{"compound": "beta-AlGaO3", "method": "MACE-MPA-0 (machine-learned potential)", "volume [Å³/atom]": 10.4}
{"compound": "CuFe intermetallic", "space_group": "R-3m, #166", "system": "(11-20)-oriented surface, 7.4 Å thick film", "method": "DFT (PBEsol)", "density of states within about 0.2 eV of the Fermi level [states/eV per atom]": 0.854, "spin polarisation near the Fermi level [%]": -51.91, "largest spin moment on one atom [μB]": 2.797}
{"compound": "beta-Si3N4", "expt.": "Si3N4 (amorphous): band gap 5.0 eV (stoichiometric)", "method": "PBE0@PBE", "computed band gap [eV]": 6.41}
{"compound": "niobium carbide (Nb2C)", "space_group": "P-3m1, #164", "system": "(10-10)-oriented surface, 13.6 Å thick film", "method": "DFT (PBE)", "mean distance to the nearest neighbour [Å]": 2.165, "distance between the film's outermost nuclei [Å]": 12.17, "shortest distance between two atoms [Å]": 2.100}
{"compound": "CuPt-ordered In0.5Ga0.5Sb", "system": "(11-20)-oriented surface, 9.1 Å thick film", "method": "PBE+D3", "remark": "doubtful: it includes the strain energy of another functional's geometry", "surface energy [J/m2]": 0.50}
{"compound": "ordered Hf0.75Ti0.25N", "space_group": "Pm-3m, #221", "system": "vanadium-for-Ti substitution, 1 out of 4", "method": "DFT (PBEsol)", "density of states within about 0.4 eV of the Fermi level [states/eV per atom]": 0.373, "spin polarisation near the Fermi level [%]": 5.11, "net spin moment of the cell [μB]": 1.513, "largest spin moment on one atom [μB]": 1.483}
{"compound": "hafnium zirconium carbide (HfZr2C3)", "space_group": "Immm, #71", "method": "r2SCAN meta-GGA", "computed band gap [eV]": 0.00}
{"compound": "Co4C", "space_group": "Pm-3m", "method": "PET-OMat-S (machine-learned potential)", "formation energy [eV/atom]": 0.19}
{"compound": "yttrium scandium nitride (YScN2)", "space_group": "P4/nmm, #129", "system": "(100)-oriented surface, 8.4 Å thick film", "method": "DFT (PBE)", "ionization energy [eV]": 2.79}
{"compound": "thorium rhodium silicide (ThRhSi3)", "space_group": "I4mm, #107", "system": "(100)-oriented surface, 6.4 Å thick film", "method": "DFT (PBEsol)", "surface energy [J/m2]": 1.51}
{"compound": "MgCO3", "space_group": "Pnma, #62", "system": "(110)-oriented surface, 9.4 Å thick film", "method": "HSE06 hybrid DFT", "computed smallest direct gap [eV]": 5.869}
{"compound": "hafnium tantalum titanium silicide (Hf3TaTi4Si8)", "space_group": "Pm, #6", "method": "DFT (PBEsol)", "density of states within about 0.4 eV of the Fermi level [states/eV per atom]": 0.393}